formula	space group	case	functional	remark	result	experimental value
Cu2GaTi	Fm-3m, #225	-	MACE-MPA-0 (machine-learned potential)	-	ΔE_f -0.3 eV per atom	-
BiSc5Si2	Fmmm, #69	neutral Si_Bi defect, 32-atom supercell	r²SCAN+D3(BJ)	-	average DOS within approximately ±0.4 eV of the Fermi level 1.066 states/eV per atom	-
HfSe3TeTi	P21/m, #11	neutral Cu_i defect, 24-atom supercell	rVV10	-	average DOS within approximately ±0.4 eV of the Fermi level 0.474 states/eV per atom	-
ZrTiTe4	P2/m	Li substituting for Ti, 1 in 4	DFT-LDA	doubtful: it includes the strain energy of another functional's geometry	ΔE_sub 1.5 eV	-
CuNiSiSr(11-20) surface	R3m, #160	4.0-Å-thick slab	HSE06 hybrid DFT	doubtful: it includes the strain energy of another functional's geometry	surface energy 1.1 J m⁻²	-
Cu3Ga6La2	P-62m, #189	-	HISS	-	calculated bandgap 0.0 eV	-
ISeTl3	P63/mmc, #194	neutral Va_Se defect, 30-atom supercell	r2SCAN meta-GGA	-	average outward displacement of the defect's nearest neighbors -0.376 angstrom; largest displacement of a host atom 0.453 angstrom	-
Nb2Se	P4/nmm, #129	-	GFN1-xTB (tight binding)	doubtful: it relaxed to a cell whose proportions differ from the given one's by over 8%	average DOS within approximately ±0.4 eV of the Fermi level 1.617 states/eV per atom	-
Mo6NaSe8	R-3, #148	neutral Va_Mo defect, 30-atom simulation cell, with respect to the elemental phases	DFT (PBEsol)	-	energy of formation 2.4 eV	-
As5B2Ga2In	Cm, #8	neutral Va_As defect (site 3 of 5), 30-atom supercell	r2SCAN meta-GGA	-	average outward displacement of the defect's nearest neighbors 0.274 angstrom; largest displacement of a host atom 0.634 angstrom	-
Ag5Se6Sn	C2/m, #12	-	r2SCAN meta-GGA	-	a 6.930 angstrom; cell parameter along the b axis 11.68 angstrom; unit cell dimension c 6.891 angstrom; calculated density 7.205 g/cm3; mean nearest-neighbour distance 2.650 angstrom; angle β between the conventional lattice vectors a and c 110.8 deg	-
Cs2O13V5	I4mm, #107	neutral Ne_i defect, 40-atom supercell	PBEsol+DMFT	-	maximum long-time d-shell magnetic moment in the paramagnetic phase 0.843 μ_B; largest unscreened (instantaneous) d-shell local moment 1.615 μ_B	-
B2 MnPd	Pm-3m	-	r2SCAN meta-GGA	-	average DOS within approximately ±0.4 eV of the Fermi level 0.473 states/eV per atom; maximum site-projected spin moment 4.286 μ_B	MnPd (P4/mmm): ordered moment 4.4 μB (for Mn, neutron diffraction)
CMo2(010) surface	Pnnm, #58	13.0-Å-thick slab	r2SCAN meta-GGA	-	mean nearest-neighbour distance 2.082 angstrom; film thickness t from the outermost nuclear positions 11.64 angstrom; min. internuclear distance 2.019 angstrom	-
CaInAs	P4/nmm	(110) surface, 11.7 Å film	DFT-LDA	-	calculated bandgap 0.0 eV	-
BaLa5Sb6(010) surface	C2/m, #12	13.9-Å-thick slab	BLYP	-	average DOS within approximately ±0.2 eV of the Fermi level 0.387 states/eV per atom	-
AlAsGaP	P3m1, #156	-	PET-OMat-S (machine-learned potential)	-	cell volume per atom 22 A^3/atom	-
In2Sb4Se4Te5	Cm, #8	isolated sheet, thickness of 2 layers	PBEsol+D3(BJ)	-	ionization potential 5.0 eV	-
Fr2TeS2	Cmc21	(110) surface, 12.8 Å film	r2SCAN meta-GGA	-	surface energy 0.2 J m⁻²	-
Mn2PtAl3	P4/mmm	-	DFT (PBEsol)	-	a 2.985 angstrom; unit cell dimension c 8.654 angstrom; calculated density 8.312 g/cm3; mean nearest-neighbour distance 2.536 angstrom; mean interatomic distance between manganese and its 14 nearest neighbouring atoms 2.697 angstrom	-
S3SbSc4	P63/mmc, #194	neutral Sc_Sb defect, 48-atom supercell	HSE06 hybrid DFT	-	average DOS within approximately ±0.4 eV of the Fermi level 0.405 states/eV per atom	-
BaCu2Sb2Se6(010) surface	P-1, #2	13.6-Å-thick slab	HISS	-	calculated bandgap 1.5 eV	-
Ir2PuSi2(100) surface	P4/nmm, #129	4.1-Å-thick slab	optB86b-vdW+SOC	not the ground state; doubtful: it includes the strain energy of another functional's geometry	surface energy 2.0 J m⁻²	-
CRhTi2	R-3m, #166	S_C defect, 1 out of 7	r2SCAN meta-GGA	-	ΔE_sub 0.0 eV	-